DFT results

compound, space group, system, functional, result
CuReO4, P3_121, -, r2SCAN+U, volume 16.9 Å^3/atom
Cd2InAsS2, Pmn2_1, -, HSE06, calculated band gap 0.88 eV
ZnAl3, Pm-3m, (311) surface, r2SCAN, surface energy γ 1.02 J m-2
Ga3Mo2S7, P-6, -, evGW0, calculated band gap 2.16 eV